Calculated properties

According to r²SCAN+rVV10, Cu$_{2}$LiP$_{3}$S$_{3}$Si$_{3}$ (No. 144) has an enthalpy of formation of -0.54 eV atom⁻¹.

At the r²SCAN level, B$_{5}$BeSc$_{3}$ (No. 189) shows an enthalpy of formation of -0.72 eV atom⁻¹.

At the r²SCAN+U level, Co$_{3}$Cu$_{4}$O$_{8}$Rh (No. 166) shows an enthalpy of formation of -1.00 eV atom⁻¹.

At the PBEsol level, Si$_{3}$Tc$_{5}$ (No. 140) shows an enthalpy of formation of -0.44 eV atom⁻¹.

At the HSEsol level, Ga3AsP3H3 (Cmc21) (no spin) shows an enthalpy of formation of -0.25 eV atom⁻¹.

According to HSE06, Cu$_{3}$Te$_{4}$V (No. 215) has an enthalpy of formation of -0.35 eV atom⁻¹.

At the r²SCAN level, MnS (P63/mmc) shows an enthalpy of formation of -1.09 eV atom⁻¹. Experimentally, MnS (amorphous) has a formation enthalpy of -51.1 kcal/mol (298 K, precipitated).

According to r²SCAN+D4, PtAuTe4 (P-3m1) has an enthalpy of formation of -0.23 eV atom⁻¹.

According to HSE06, Aurivillius-phase SrBi2Ta2O9 (Cmc21) has an enthalpy of formation of -2.42 eV atom⁻¹.

According to r²SCAN, Al$_{6}$Ge$_{5}$ (No. 167) has an enthalpy of formation of 0.05 eV atom⁻¹.

According to r²SCAN, N$_{3}$NbRe$_{4}$ (No. 187) has an enthalpy of formation of -0.36 eV atom⁻¹.

According to r²SCAN, Cr$_{6}$GaGe$_{5}$Tm (No. 6) has an enthalpy of formation of -0.19 eV atom⁻¹.

According to r²SCAN, LaNdRhIrO6 (R3) has an enthalpy of formation of -2.27 eV atom⁻¹.

At the SCAN level, CuGe3Si (P-3m1) shows an enthalpy of formation of 0.01 eV atom⁻¹.

At the r²SCAN+U level, Cu$_{3}$O$_{4}$V (No. 8) shows an enthalpy of formation of -1.34 eV atom⁻¹.

According to r²SCAN+rVV10, HfTeW (No. 129) has an enthalpy of formation of -0.33 eV atom⁻¹.